First-principles data

As1 Li1 (space group No. 14), (010)-oriented surface, 10.5 Å thick layer by HSE06 → theoretical band gap 0.00 eV
hexagonal TiB2, substitutional bromine impurity at the boron site (BrB), substituted fraction x = 1/16 by HSE06 (remark: doubtful: it includes the strain energy of another functional's geometry) → energy of substitution 11.31 eV